Simulation summary

silicon dangling bond back-bonded to three oxygen atoms near the interface of SiO2 with Si0.5Ge0.5(001) coherently strained to Si, 3.6 Å into the amorphous SiO2 from interface 2, total charge 0, reaction: Si-F + H2O → Si-OH + HF by HISS (remark: one path at one site in one model; not checked against measurements) → energy of the reaction's starting structure, taking the isolated uncharged passivated site plus H2O in vacuum as zero -0.11 eV, energy of the transition state with respect to a lone neutral passivated site and a free H2O molecule 1.28 eV
bare RuO2(110), ordered monolayer of the carboxylic acid C13H26O2 (R-COOH → RCOO* + H*, R = dodecyl, H* on a surface anion), 3.4 molecules per nm², 2 per cell by rev-vdW-DF2 (remark: this kind of calculation missed its lab check; r2SCAN+rVV10's magnetism here may be an artefact; without spin, though the layer may be magnetic) → monolayer thickness d between the uppermost atoms of the uncoated substrate and of the molecules, neglecting H 10.9 angstrom